half-Heusler PtHfGe in F-43m, biaxially strained by +2.4% in the (111) plane
functional: HSE06
calculated Eg^dir: 1.530 eV